high quartz (silicon(IV) oxide), at 4 GPa; BKS (force field); enthalpy difference with respect to the P41212 structure -13.31 meV atom⁻¹